Calculated properties

1. Zr3NbNi2 [Fd-3m]: DFT (PBE) average volume per atom 18.0 Å^3/atom
2. In5GaAs6 [Cm], +1.2% (001) biaxial strain: AM05 average volume per atom 28.2 Å^3/atom
3. Ta3SbO10 [Pm]: MACE-MPA-0+D3(BJ) (machine-learned potential) average volume per atom 14.1 Å^3/atom
4. CuZnO2 [R3m]: SevenNet-l3i5 (machine-learned potential) average volume per atom 12.2 Å^3/atom
5. 312 MAX phase Ti3C2Ge, at p = 4.5 GPa: r2SCAN meta-GGA average volume per atom 12.0 Å^3/atom
6. ScInAl2N4 [Pm]: PW91 average volume per atom 13.0 Å^3/atom
7. In3GaAs3Bi [Amm2]: r²SCAN+D4 average volume per atom 29.1 Å^3/atom
8. TiTaCo6 [P4/mmm]: SevenNet-0 (machine-learned potential) average volume per atom 11.8 Å^3/atom